DFT results

compound; case; theory; remark; result
wurtzite-phase Al0.67Sc0.33N(0001) layer between two platinum (111) contacts held at the same potential; 8 cation planes thick, ordered alloy with zigzag chains of the rarer cation, fcc Pt strained to fit the film, abrupt single-domain model, with 2/3 N added for each outermost cation at its top interface; PBEsol on r²SCAN+rVV10 geometries; "not checked against measurements; an electrode reconstructed"; "difference in electron barrier height averaged over both contacts (upward minus downward polarisation) -0.20 eV; energy difference between the two polarisation directions (upward minus downward) -0.64 J m⁻²"
(111)-oriented polar orthorhombic Hf0.5Zr0.5O2 (space group Pca2_1) between short-circuited (0001)-oriented ruthenium electrodes; 6 cation planes thick, ordered alloy, hcp Ru strained to fit the film, abrupt single-domain model, polarization counted from cubic fluorite, with 1/2 N added for each outermost cation at its top interface; LDA on r²SCAN+rVV10 geometries; not checked against measurements; "difference in electron barrier height averaged over both contacts (upward minus downward polarisation) -0.04 eV; energy difference between the two polarisation directions (upward minus downward) -0.48 J m⁻²"
tetragonal PbTiO3(001) thin film (space group P4mm) with platinum (001) top and bottom electrodes shorted together; 17 cation planes thick, ending in TiO2, fcc Pt strained to fit the film, abrupt single-domain model, with Zr in place of all the outermost cations at its top interface; PBEsol on r²SCAN+rVV10 geometries; "not checked against measurements; a band edge is near the Fermi level in r2SCAN+rVV10, so carriers may spill into the film"; difference in electron barrier height averaged over both contacts (upward minus downward polarisation) 0.83 eV
MFM capacitor at V = 0 (film: Pca21 Hf0.5Zr0.5O2 (001), both electrodes: TiN (111) with Ti termination); 8 cation planes thick, ordered alloy, rock-salt TiN strained to fit the film, abrupt single-domain model, polarization counted from cubic fluorite, with 1 O removed for each outermost cation at its top interface; r²SCAN+rVV10; "not checked against measurements; a band edge is near the Fermi level in r2SCAN+rVV10, so carriers may spill into the film"; difference in electron barrier height averaged over both contacts (upward minus downward polarisation) -0.31 eV
(001)-oriented SrRuO3/P4mm-BaTiO3/SrRuO3 heterostructure with RuO2-terminated electrodes under short-circuit boundary conditions; 17 cation planes thick, ending in BaO, cubic perovskite SrRuO3 strained to fit the film, abrupt single-domain model, with Ca in place of all the outermost cations at its top interface; r²SCAN+rVV10; "not checked against measurements; sensitive to spin; a band edge is near the Fermi level in r2SCAN+rVV10, so carriers may spill into the film"; difference in electron barrier height averaged over both contacts (upward minus downward polarisation) 0.05 eV
short-circuited TiN(111)/wz-Al0.67Sc0.33N(0001)/TiN(111) heterostructure with each electrode terminated by its Ti plane; 8 cation planes thick, ordered alloy with zigzag chains of the rarer cation, rock-salt TiN strained to fit the film, single domain, with 1/3 N added for each outermost cation at its top interface; PBEsol on r²SCAN+rVV10 geometries; "not checked against measurements; the electrode is strained by up to 5.6%; an interface reacted; carriers spilled into the film in r2SCAN+rVV10, so barriers and fields reflect a pinned band edge, not the interface"; difference in electron barrier height averaged over both contacts (upward minus downward polarisation) 0.34 eV
(001)-oriented polar orthorhombic Hf0.5Zr0.5O2 (space group Pca2_1) between short-circuited (110)-oriented tungsten electrodes; 8 cation planes thick, ordered alloy, bcc W strained to fit the film, abrupt single-domain model, polarization counted from cubic fluorite, with La in place of all the outermost cations and 1/2 O removed for each outermost cation at its top interface; r²SCAN+rVV10; not checked against measurements; "difference in electron barrier height averaged over both contacts (upward minus downward polarisation) -0.59 eV; energy difference between the two polarisation directions (upward minus downward) -0.29 J m⁻²; top-electrode voltage at which both polarization states are equally stable (to first order) 0.27 V"
(001)-oriented polar orthorhombic Hf0.5Zr0.5O2 (space group Pca2_1) between short-circuited (110)-oriented molybdenum electrodes; 8 cation planes thick, ordered alloy, bcc Mo strained to fit the film, abrupt single-domain model, polarization counted from cubic fluorite, with Ti in place of all the outermost cations at its top interface; PBEsol on r²SCAN+rVV10 geometries; not checked against measurements; "difference in electron barrier height averaged over both contacts (upward minus downward polarisation) 0.43 eV; energy difference between the two polarisation directions (upward minus downward) -0.57 J m⁻²"
wurtzite-phase Al0.67Sc0.33N(0001) layer between two aluminum (111) contacts held at the same potential; 8 cation planes thick, ordered alloy with zigzag chains of the rarer cation, fcc Al strained to fit the film, abrupt single-domain model, with 1/3 F added for each outermost cation at its top interface; RPBE on r²SCAN+rVV10 geometries; "not checked against measurements; an electrode reconstructed"; "difference in electron barrier height averaged over both contacts (upward minus downward polarisation) -0.58 eV; energy difference between the two polarisation directions (upward minus downward) -0.06 J m⁻²"
(001)-oriented ferroelectric BaTiO3 film (P4mm) sandwiched between short-circuited iridium-terminated IrAl(001) electrodes; 16 cation planes thick, ending in TiO2 below and BaO above, CsCl-type IrAl strained to fit the film, abrupt single-domain model; LDA on r²SCAN+rVV10 geometries; "not checked against measurements; the electrode is strained by up to 6.2%; a band edge may be pinned at the Fermi level; carriers spilled into the film in r2SCAN+rVV10, so barriers and fields reflect a pinned band edge, not the interface"; difference in electron barrier height averaged over both contacts (upward minus downward polarisation) 0.56 eV
shorted capacitor of wurtzite Al0.67Sc0.33N (0001) on Pt(111) and under Al(111); 8 cation planes thick, ordered alloy with zigzag chains of the rarer cation, fcc Pt and fcc Al strained to fit the film, abrupt single-domain model; TASK on r²SCAN+rVV10 geometries; "not checked against measurements; an electrode reconstructed"; difference in electron barrier height averaged over both contacts (upward minus downward polarisation) -0.27 eV
(001)-oriented SrRuO3/P4mm-PbTiO3/SrRuO3 heterostructure with RuO2-terminated electrodes under short-circuit boundary conditions; 17 cation planes thick, ending in PbO, cubic perovskite SrRuO3 strained to fit the film, abrupt single-domain model, with Sr in place of all the outermost cations at its top interface; PBEsol on r²SCAN+rVV10 geometries; "not checked against measurements; carriers spilled into the film in r2SCAN+rVV10, so barriers and fields reflect a pinned band edge, not the interface; sensitive to spin; a band edge is near the Fermi level in r2SCAN+rVV10, so carriers may spill into the film"; difference in electron barrier height averaged over both contacts (upward minus downward polarisation) -0.36 eV
shorted capacitor of polar (Pca21) Hf0.5Zr0.5O2 (001) on Ti-ended TiN(111) and under W(110); 8 cation planes thick, ordered alloy, rock-salt TiN and bcc W strained to fit the film, abrupt single-domain model, polarization counted from cubic fluorite; TASK on r²SCAN+rVV10 geometries; not checked against measurements; difference in electron barrier height averaged over both contacts (upward minus downward polarisation) 0.69 eV
shorted MIM structure with TiC(001) plates and a (001)-oriented P4mm BaTiO3 insulator; 16 cation planes thick, ending in TiO2 below and BaO above, rock-salt TiC strained to fit the film, abrupt single-domain model; RPBE on r²SCAN+rVV10 geometries; "not checked against measurements; the electrode is strained by up to 8.2%; a band edge may be pinned at the Fermi level; sensitive to the k-mesh; carriers spilled into the film in r2SCAN+rVV10, so barriers and fields reflect a pinned band edge, not the interface"; difference in electron barrier height averaged over both contacts (upward minus downward polarisation) 0.61 eV
a shorted capacitor of tetragonal (P4mm) BaTiO3 (001) between Ir(001) electrodes; 16 cation planes thick, ending in TiO2 below and BaO above, fcc Ir strained to fit the film, abrupt single-domain model; r²SCAN+rVV10; "not checked against measurements; carriers spilled into the film in r2SCAN+rVV10, so barriers and fields reflect a pinned band edge, not the interface"; "difference in electron barrier height averaged over both contacts (upward minus downward polarisation) 0.86 eV; top-electrode voltage at which both polarization states are equally stable (to first order) 1.03 V"
shorted capacitor of wurtzite Al0.67Sc0.33N (0001) on Ti-ended TiN(111) and under Ru(0001); 8 cation planes thick, ordered alloy with zigzag chains of the rarer cation, rock-salt TiN and hcp Ru strained to fit the film, abrupt single-domain model; r²SCAN+rVV10; "not checked against measurements; the bottom electrode is strained by up to 5.6%"; "difference in electron barrier height averaged over both contacts (upward minus downward polarisation) -0.52 eV; energy difference between the two polarisation directions (upward minus downward) -1.38 J m⁻²; top-electrode voltage at which both polarization states are equally stable (to first order) 0.62 V"
a shorted capacitor of polar (Pca21) Hf0.5Zr0.5O2 (001) between Si-ended CoSi2(001) electrodes; 8 cation planes thick, ordered alloy, fluorite-type CoSi2 strained to fit the film, abrupt single-domain model, polarization counted from cubic fluorite, with 1 O removed for each outermost cation at its top interface; TASK on r²SCAN+rVV10 geometries; "not checked against measurements; the electrode is strained by up to 5.1%"; difference in electron barrier height averaged over both contacts (upward minus downward polarisation) -0.87 eV